First-principles data

[HSE06 with spin–orbit coupling] CdS0.5Se0.5/CdSe0.6875Te0.3125 on GaSb(001): band offset CBM(CdSe₀.₆₈₇₅Te₀.₃₁₂₅) − CBM(CdS₀.₅Se₀.₅) = 0.071 eV, band offset VBM(CdS₀.₅Se₀.₅) − VBM(CdSe₀.₆₈₇₅Te₀.₃₁₂₅) = -0.595 eV, calculated E_g(CdS₀.₅Se₀.₅) = 1.612 eV, calculated E_g(CdSe₀.₆₈₇₅Te₀.₃₁₂₅) = 1.088 eV